Calculations on monoclinic NbW2S3TeSe2 (Cm) with HSE06+D3(BJ) (remark: doubtful: it includes the strain energy of another functional's geometry) yield a mixing enthalpy with respect to Cm NbW2S3Te3 and Cm NbW2S3Se3 of 1.526 meV per atom.